First-principles data

| crystal | case | method | remark | polar displacement of the metals along the metal-oxygen chain axis at s = 0.03 Å [Å] | polar displacement of the metals along the metal-oxygen chain axis at s = 0.07 Å [Å] | polar displacement of the metals along the metal-oxygen chain axis at s = 0.11 Å [Å] | polar displacement of the metals along the metal-oxygen chain axis at s = 0.27 Å [Å] | polar displacement of the metals along the metal-oxygen chain axis at s = 0.42 Å [Å] |
|---|---|---|---|---|---|---|---|---|
| monolayer NbOCl2 (NbOI2 type) | at -1% biaxial strain, uniform polarization reversal at fixed lattice, s is the path length over all atoms | r²SCAN+rVV10 | not checked against measurements | 0.06 | 0.05 | 0.03 | -0.07 | 0.00 |